- clean (100) surface of TiN, reaction Ru(acac)2(CO)2 → C12H13O6Ru* + H* (by C-H scission, with the H going to the surface's N; Ru(acac)2(CO)2 = bis(acetylacetonato)dicarbonylruthenium) at a full inhibitor layer of aniline (bound by aniline → C6H6N* + ½ H2; 4.5 per nm²), in-plane cell area 1.78 nm², pressure of the gas 10 Pa: transition-state theory on rev-vdW-DF2//r2SCAN+rVV10 (remark: not checked against measurements; from a constrained structure, not a true saddle; the final products' energy is unknown; with estimated vibrations) log10 of the net rate per site in s⁻¹, ignoring competing reactions (150 °C) -49.5, log10 of the net rate per site in s⁻¹, ignoring competing reactions (250 °C) -41.1, log10 of the net rate per site in s⁻¹, ignoring competing reactions (350 °C) -35.3
- dried amorphous SiO2, with strained, exposed Si and 1.4 free OH per nm², reaction O-H* + Mo(PhEt)2 → O-Mo(PhEt)(PhEt·H)* (Mo(PhEt)2 = bis(ethylbenzene)molybdenum), 1.45 nm² cell, gas at 10 Pa: transition-state theory on rev-vdW-DF2//r2SCAN+rVV10 (remark: this method missed its lab check on sticking probabilities; a lower path may exist; one patch of a glass that a learned potential made; the slab has a lower form; with estimated vibrations) log10 of the rate constant of the reaction from the adsorbed state in s⁻¹ (250 °C) -1.1
- bare ruthenium(0001), reaction Ru(tmm)(CO)3 → Ru(tmm)(CO)2* + CO* (Ru(tmm)(CO)3 = tricarbonyl(trimethylenemethane)ruthenium) at a full inhibitor layer of benzenethiol (bound by PhSH → C6H5S* + ½ H2; 1.9 per nm²), in-plane cell area 1.57 nm², pressure of the gas 10 Pa: transition-state theory on r2SCAN+rVV10 (remark: not checked against measurements; from a constrained structure, not a true saddle; the inhibitors move aside, over an unknown barrier; the top may be a constrained point on the way into the layer; with estimated vibrations) Arrhenius activation energy of the reaction from the adsorbed state (250 °C) 0.61 eV, log10 of the prefactor of the reaction from the adsorbed state in s⁻¹ (250 °C) 12.8, log10 of the rate constant of the reaction from the adsorbed state in s⁻¹ (250 °C) 7.0, log10 of the reverse rate constant in s⁻¹ (250 °C) 4.0, log10 of the forward rate per site in s⁻¹, ignoring the reverse reaction (250 °C) -1.4
- Si(100)(2×1) saturated with one NH2/H pair per dimer (all NH2 on one side of the row), reaction Ru(tmm)(CO)3 → Ru(tmm)(CO)2* + CO (Ru(tmm)(CO)3 = tricarbonyl(trimethylenemethane)ruthenium), in-plane cell area 1.18 nm², pressure of the gas 10 Pa: transition-state theory on HSE06-D3(BJ)//r2SCAN+rVV10 (remark: not checked against measurements) Arrhenius activation energy of desorption of the gaseous product (250 °C) 0.12 eV, log10 of the rate constant of desorption of the gaseous product in s⁻¹ (250 °C) 12.6
- bare TaN(100), cubic phase, distorted, reaction butanal → C4H7O* + H* (by C-H scission, with the H going to the surface's N), in-plane cell area 1.54 nm², pressure of the gas 10 Pa: transition-state theory on optB88-vdW//r2SCAN+rVV10 (remark: r2SCAN+rVV10 missed its lab check on sticking probabilities; a bond of the adsorbed molecule is much longer than in the gas; its electronic state is in doubt; the ideal slab's distortion is peculiar to this cell) log10 of the rate constant of the reaction from the adsorbed state in s⁻¹ (250 °C) 0.9
- OH-terminated amorphous HfO2 (6.7 OH nm⁻²), reaction C2H5S2* → C2H4S + S* + H* at a full inhibitor layer of 1,2-ethanedithiol (bound by ethanedithiol + OH* → C2H5S2* + H2O; 3.3 per nm²), supercell area of 1.19 nm²: transition-state theory on r2SCAN+rVV10 (remark: this method missed its lab check on layers' densities and losses; one patch of a glass that a learned potential made; with estimated vibrations) log10 of the prefactor of the forward reaction in s⁻¹ (250 °C) 13.7, log10 of the rate constant of the forward reaction in s⁻¹ (250 °C) -7.0
- a-Si3N4 surface bearing 4.3 NH2 groups and 4.3 NH groups per nm², (cyclopentadienyl)tris(dimethylamido)hafnium adsorbed on a full inhibitor layer of octylphosphonic acid (bound by OctPO3H2 + NH2* → PC8H18O3* + NH3; 4.3 per nm²), supercell area of 1.16 nm²: rev-vdW-DF2//r2SCAN+rVV10 (remark: not checked against measurements; one patch of a glass that a learned potential made; the slab has a lower form) molecular adsorption energy (negative if bound) -0.55 eV
- wurtzite-type CoO(0001) surface with a bridging OH coverage of 5.7 nm⁻² (model of the native oxide of Co), MoO2Br2 adsorbed, supercell area of 1.40 nm²: r2SCAN+rVV10 (remark: includes a rearrangement of the surface) shortest distance from the molecule's Mo to the surface's O 1.79 Å, shortest distance from the molecule's Br to the surface's Co 2.46 Å, shortest distance from the molecule's O to the surface's Co 1.95 Å, elongation of the molecule's most stretched Mo-Br bond on adsorption 17 %, net Bader charge of the adsorbed molecule -0.54 e
- a-MoO3 with 4.1 OH/nm² (Mo native oxide model), reaction O-H* + Hf(MeCp)2Me2 → O-Hf(MeCp)2Me* + CH4 (Hf(MeCp)2Me2 = dimethylbis(methylcyclopentadienyl)hafnium), in-plane cell area 1.46 nm², pressure of the gas 10 Pa: transition-state theory on optB88-vdW//r2SCAN+rVV10 (remark: r2SCAN+rVV10 missed its lab check on sticking probabilities; from a constrained structure, not a true saddle; one patch of a glass that a learned potential made; with estimated vibrations) Arrhenius activation energy of the reaction from the adsorbed state (250 °C) 0.40 eV, log10 of the rate constant of the reaction from the adsorbed state in s⁻¹ (250 °C) 8.2, log10 of the reaction probability per collision (250 °C) -0.1
- clean, unfunctionalized surface of amorphous Al2O3, reaction Ru(tmm)(CO)3 → Ru(tmm)(CO)2* + CO (Ru(tmm)(CO)3 = tricarbonyl(trimethylenemethane)ruthenium) at a full inhibitor layer of aniline (bound by aniline → C6H6N* + H*; 2.7 per nm²), in-plane cell area 1.11 nm², pressure of the gas 10 Pa: transition-state theory on optB88-vdW//r2SCAN+rVV10 (remark: not checked against measurements; an unconfirmed saddle; one patch of a glass that a learned potential made; with estimated vibrations) log10 of the rate constant of the reaction from the adsorbed state in s⁻¹ (250 °C) -10.9
- bare copper(111), reaction [C3H6Cl2Si]H* + RuO4 → [C3H6Cl2Si]ORuO2(OH)* at a full inhibitor layer of trichloro(propyl)silane (bound by Si(nPr)Cl3 → SiC3H7Cl2* + Cl*; 2.0 per nm²), in-plane cell area 1.48 nm², pressure of the gas 10 Pa: transition-state theory on r2SCAN+rVV10 (remark: not checked against measurements; an unconfirmed saddle; with estimated vibrations) log10 of the prefactor of the reaction from the adsorbed state in s⁻¹ (250 °C) 11.6, log10 of the rate constant of the reaction from the adsorbed state in s⁻¹ (250 °C) 0.7
- bare Pt(111), tetrakis(dimethylamido)hafnium adsorbed on a full inhibitor layer of butanal (bound by butanal → C4H7O* + ½ H2; 5.4 per nm²), less one molecule per cell,, 1.67 nm² cell: r2SCAN+rVV10 (remark: the reference layer relaxed to a lower form) shortest distance from the molecule's N to an inhibitor's H 2.43 Å, height of the precursor's Hf above the undisturbed layer's top heavy atom 1.7 Å, net Bader charge of the adsorbed molecule 0.03 e
- Ge(100) (2×1) reconstructed surface with every dimer atom capped by one H, reaction B2H6 → B2H5* + H* (with further changes of bonds), in-plane cell area 1.28 nm², pressure of the gas 10 Pa: transition-state theory on optB88-vdW//r2SCAN+rVV10 (remark: r2SCAN+rVV10 missed its lab check on sticking probabilities; a lower path may exist; with estimated vibrations) log10 of the rate constant of the reaction from the adsorbed state in s⁻¹ (250 °C) -13.9
- bare tungsten(110), reaction [C6H5N]H* + MoO2(acac)2 → [C6H5N]MoO2(acac)* + Hacac (MoO2(acac)2 = bis(acetylacetonato)dioxomolybdenum) at a full inhibitor layer of aniline (bound by aniline → C6H6N* + ½ H2; 2.7 per nm²), supercell area of 1.48 nm²: rev-vdW-DF2//r2SCAN+rVV10 (remark: not checked against measurements) reaction energy (from the separated reactants to the adsorbed products) -1.71 eV, reaction energy (from the separated reactants to the separated products) -1.46 eV
- amorphous TiO2 with 4.1 OH per nm², carrying the product of O-H* + Ru(acac)3 → O-Ru(acac)2* + Hacac, reaction Ru(acac)2* + H2 → RuH(acac)* + Hacac, in-plane cell area 1.46 nm², pressure of the gas 10 Pa: transition-state theory on optB88-vdW//r2SCAN+rVV10 (remark: not checked against measurements; one patch of a glass that a learned potential made; the precursor's own reaction is doubtful; the saddle covers only part of the step) Arrhenius activation energy of the reaction from the adsorbed state (250 °C) 1.50 eV, log10 of the rate constant of the reaction from the adsorbed state in s⁻¹ (250 °C) -2.1, log10 of the reverse rate constant in s⁻¹ (250 °C) 9.3, log10 of the reaction probability per collision (250 °C) -15.8
- clean CoSi2(111) surface with Si-Co-Si trilayer termination, reaction [C6H5N]H* + MoO2Cl2 → [C6H5N]MoOCl2(OH)* at a full inhibitor layer of aniline (bound by aniline → C6H6N* + H*; 3.6 per nm²), in-plane cell area 1.10 nm², pressure of the gas 10 Pa: transition-state theory on rev-vdW-DF2//r2SCAN+rVV10 (remark: not checked against measurements; an unconfirmed saddle; with estimated vibrations) log10 of the rate constant of the reaction from the adsorbed state in s⁻¹ (400 °C) -1.5
- hydroxyl-covered wurtzite ZnO(0001) (bridging OH coverage 5.6 nm⁻²), reaction C3H9OSi* + H* → C3H10OSi at a full inhibitor layer of (dimethylamino)trimethylsilane (bound by SiMe3(NMe2) + H* → SiC3H9* + C2H7N; 2.8 per nm²), supercell area of 1.44 nm²: HSE06-D3(BJ)//r2SCAN+rVV10 (remark: r2SCAN+rVV10 missed its lab check on layers' densities and losses; the polar slab has an unscreened field) reaction energy (to the adsorbed products) 1.17 eV, reaction energy (to the separated products) 2.84 eV, desorption energy of the gaseous product 1.67 eV
- disordered RuO2 layer on Ru(0001), with 3.8 OH per nm² (a model of ruthenium's native oxide), bis(cyclopentadienyl)ruthenium adsorbed, 1.57 nm² cell: r2SCAN+rVV10 (remark: one patch of a glass that a learned potential made) change in the cell's dipole moment on adsorption (positive if its positive end points outward) 0.52 e Å, change in work function on adsorption -0.60 eV, zero-point correction to the adsorption energy 0.03 eV, harmonic entropy of adsorption (250 °C, 1 bar) -167 J/(mol K)
- hydroxylated (-111) surface of monoclinic ZrO2, with 4.5 bridging OH groups per nm², reaction O-H* + MoO2(acac)2 → O-MoO(OH)(acac)2* (MoO2(acac)2 = bis(acetylacetonato)dioxomolybdenum), supercell area of 1.33 nm²: r2SCAN+rVV10 (remark: this method missed its lab check on barriers; crowded by its periodic images) transition-state energy (relative to the separated reactants) -0.69 eV
- AlN(0001), with NH2 on three in four of the top Al atoms and NH3 on the rest, carrying the product of N-H* + MoCp2H2 → N-MoH2(C5H5)* + CpH, reaction MoH2(C5H5)* + H2 → MoH3* + CpH, in-plane cell area 1.00 nm², pressure of the gas 10 Pa: transition-state theory on r2SCAN+rVV10 (remark: not checked against measurements; the polar slab has an unscreened field; the precursor's own reaction is doubtful) Arrhenius activation energy of desorption of the gaseous product (250 °C) 2.17 eV, log10 of the prefactor of desorption of the gaseous product in s⁻¹ (250 °C) 19.2, log10 of the rate constant of desorption of the gaseous product in s⁻¹ (250 °C) -1.7
- bare Mo(110), MoO2Cl2 adsorbed on a full inhibitor layer of (dimethylamino)dimethyl(octyl)silane (bound by SiMe2(nOct)(NMe2) → SiC12H28N* + ½ H2; 2.6 per nm²), 1.54 nm² cell: transition-state theory on rev-vdW-DF2//r2SCAN+rVV10 (remark: not checked against measurements; the adsorbed precursor is ionized, so this holds only at about one per cell; with estimated vibrations) Arrhenius activation energy of molecular desorption (400 °C) 0.99 eV, log10 of the rate constant of molecular desorption in s⁻¹ (250 °C) 6.9, log10 of the rate constant of molecular desorption in s⁻¹ (400 °C) 9.0, log10 of the rate constant of molecular desorption in s⁻¹ (550 °C) 10.4
- clean (100) surface of TiC, tetrakis(dimethylamido)hafnium adsorbed on a full inhibitor layer of butanethiol (bound by BuSH → C4H9S* + H*; 2.5 per nm²), supercell area of 1.21 nm²: r2SCAN+rVV10 shortest distance from the molecule's H to an inhibitor's H 2.04 Å, height of the precursor's Hf above the undisturbed layer's top heavy atom 1.7 Å, net Bader charge of the adsorbed molecule 0.00 e